triclinic C₂H₇N₃S₂ (P1̄, no. 2) | HSE06+D3(BJ) | conduction-band effective mass: 1.86 m₀
cubic Sr₂HfSnO₆ (Fm3̄m, no. 225), at 10 GPa | DFT-PBEsol | conduction-band effective mass: 0.35 m₀
monoclinic Sn₈TeO₇ (Cm, no. 8) | r2SCAN+rVV10 | conduction-band effective mass: 0.59 m₀
hexagonal Li₂NbVSe₄ (P6̄m2, no. 187) | r2SCAN-L (remark: doubtful: the gap is so narrow that the bands may be inverted) | conduction-band effective mass: 1.09 m₀